rev-vdW-DF2//r2SCAN+rVV10 gives the removal of one surface atom as Rh(g) on H-covered Rh(100) at a coverage of 13.9 H atoms/nm², starting from the clean surface (cell area 1.15 nm²) (remark: not checked against measurements; an upper bound; r2SCAN+rVV10's magnetism here may be an artefact) a removal energy (at the easiest site found, with any ligands taken from the surface) of 7.53 eV.

HSE06//r2SCAN+rVV10 predicts that the removal of one surface atom as AlF3(g) on initially clean α-Al2O3(1-102) surface after adsorption of 4.1 HF molecules per nm² (cell area 1.22 nm²) (remark: not checked against measurements; an upper bound) has a removal energy (at the easiest site found, with any ligands taken from the surface) of 5.85 eV.